With rVV10, we obtain for 1T-manganese diselenide a total magnetic moment per atom of 0.96 μ_B/atom. When MnSe2 (P-3m1) is measured, the saturation moment per atom is 1.3 μB (monolayer, film, approximate, MBE-grown on GaSe-seeded GaAs). Calculations on MgLu2SiO6 (R-3, #148) with hybrid DFT (HSE06) yield a calculated E_g (direct) of 6.980 eV. Calculations on 3R-molybdenum(IV) selenide (R3m, #160) with CHGNet 0.3.0+D3(BJ) (machine-learned potential) yield a lowest zone-center optical phonon frequency (negative if imaginary) of 127.2 1/cm. With PET-OMat-S (machine-learned potential), we obtain for Sr2Pd2Au2SiGe3 (C2, #5) an atomic volume of 20.8 Å^3/atom. With DFT (PBEsol), we obtain for Hf4Si3Ge (Pm, #6) (cell parameters taken from Pt4Si3Ge) a lowest zone-center optical phonon frequency (negative if imaginary) of 72.47 1/cm. Calculations on MnFe2Al (Fm-3m, #225) (cell parameters taken from MnFe2Ga) with hybrid DFT (HSE06) yield a calculated energy gap of 0.00 eV. Calculations on Pb2Hg2Se3Te (P3m1, #156) with DFT (r2SCAN) yield an electron band mass of 0.16 mₑ. Calculations on HfNiCuIn (F-43m, #216) with PET-OMAD-S (machine-learned potential) yield an atomic volume of 15.3 Å^3/atom. With hybrid DFT (HSE06), we obtain for TiZnRhGa (I-4m2, #119) an E_form of -0.64 eV/atom. Calculations on SrCaCu2Ga2 (P-3m1, #164) with hybrid DFT (HSE06) yield an average DOS within approximately ±0.2 eV of the Fermi level of 0.568 states/eV per atom. Calculations on NbVF6 (I4/mmm, #139) (+0.5% axial strain in the [110] direction) with DFT (LDA) yield an average DOS within approximately ±0.4 eV of the Fermi level of 0.559 states/eV per atom and a maximum spin magnetic moment on a single atom of 2.213 μ_B. Calculations on TaRuAl (Imma, #74) with r²SCAN+rVV10 yield a calculated energy gap of 0.00 eV. Calculations on BeZn3Te4 (I-42m, #121) ((001) plane strained biaxially by -2%) with DFT (r2SCAN) yield a static ε_r of 9.9. Calculations on TiVRu2Si4 (P4/mmm) with hybrid DFT (HSE06) yield a lowest zone-center optical phonon frequency (negative if imaginary) of -54.49 1/cm. Calculations on AlB2N3 (Imm2, #44) (at a pressure of 20 GPa) with DFT (r2SCAN) yield an a-axis length of 2.665 angstrom, a b-axis length of 8.030 angstrom, a c of 3.842 angstrom, a ρ of 3.660 g cm⁻³, an average nearest-neighbor distance of 1.588 angstrom and a shortest center-to-vertex distance in the B coordination polyhedron of 1.544 angstrom. With BEEF-vdW, we obtain for ScNi4Ga (Cmmm, #65) a lowest zone-center optical phonon frequency (negative if imaginary) of 67.22 1/cm. Calculations on Mg3HgS4 (P-43m, #215) ((110) plane strained biaxially by +3%, remaining dimensions unchanged) with PBEsol+D4 (remark: without LO-TO splitting) yield a highest-frequency Γ mode without LO–TO splitting of 318 1/cm. With HLE17, we obtain for GaAl3SbAs3 (R3m, #160) a harmonic average of the effective mass of holes over crystal directions of 0.206 mₑ. With DFT (r2SCAN), we obtain for SrCu2SiS4 (I-42m) a harmonic average of the effective mass of holes over crystal directions of 0.749 mₑ. With MS1, we obtain for Na2TaBiO6 (Fm-3m, #225) an E_form of -1.85 eV/atom. Calculations on marcasite iron disulphide (Pnnm, #58) (at a pressure of 4 GPa) with DFT (PBEsol) yield a polycrystalline shear modulus in the Voigt-Reuss-Hill approximation of 145.6 GPa, a Hill Young's modulus E_H of 348.8 GPa, a Poisson's ratio ν_H in the Hill approximation of 0.198, a longitudinal wave speed c_L in a polycrystal of 8.609 km s⁻¹ and a speed of sound (shear waves, polycrystal) of 5.284 km s⁻¹. Measurements on FeS2 (pyrite, Pa-3) at ambient pressure find a shear modulus of 132.5 GPa, a Young's modulus of 286.8 GPa (298 K, average value), a Poisson's ratio of 0.15 (isotropic polycrystalline average), a longitudinal speed of sound of 8000 m/s (average velocity for the mineral) and a transverse speed of sound of 5.18 km/s (isotropic polycrystalline average). With DFT (r2SCAN), we obtain for FeNiP (P4/nmm) a ρ of 7.093 g cm⁻³, an average nearest-neighbor distance of 2.196 angstrom, an a-axis length of 3.437 angstrom, a c of 5.766 angstrom and an average first-shell bond length around the Ni site of 2.150 angstrom. With DFT (PBEsol), we obtain for Ti3In (P4/mmm) a (ρλ)_ab of 8.104 10⁻¹⁶ Ω m² and an out-of-plane (c-axis) ρλ product of 21.47 10⁻¹⁶ Ω m². Calculations on ZnInAlTe4 (I-4, #82) with HLE17 yield a harmonic average of the effective mass of holes over crystal directions of 0.398 mₑ. Calculations on Ba2SrZn (P4/mmm, #123) with DFT (r2SCAN) yield an atomic volume of 47.0 Å^3/atom. Calculations on Cd2Hg3STe4 (Cm, #8) (-1.6% axial strain in the [010] direction) with DFT (LDA) yield an elastic strain energy of 1.137 meV atom⁻¹ and a uniaxial tensile stress (negative in compression) of -0.717 GPa. With DFT (r2SCAN), we obtain for ZrPdAuZn (F-43m, #216) an atomic volume of 17.1 Å^3/atom. With PET-OMat-S (machine-learned potential), we obtain for TaMoVCrC2 (P4mm, #99) (+1% axial strain in the [110] direction) an atomic volume of 11.7 Å^3/atom. Calculations on HgIn2Te2Se2 (P2, #3) with HSE12 yield an atomic volume of 32.7 Å^3/atom. Calculations on Ti2WRh (P4/mmm, #123) with BLYP yield a calculated energy gap of 0.00 eV. Calculations on BeRuTi2 (P4/mmm) with PET-OMAD-S (machine-learned potential) yield an atomic volume of 13.5 Å^3/atom. Calculations on RhCuTe4 (P2/m, #10) with DFT (r2SCAN) yield a lowest zone-center optical phonon frequency (negative if imaginary) of 59.92 1/cm.